Simulation summary

ZrS2 (P-3m1), 1T, (0001)[-1100] shear deformation, relaxed-stress conditions for all other components by r2SCAN+rVV10 (remark: the indices depend on the axes' setting, which may be turned 180° about c from the usual one) => shortest Zr–S bond length at peak stress among bonds present in the unstrained crystal 2.56 Å, largest separation of initially neighbouring zirconium and sulfur atoms at the highest stress reached 2.57 Å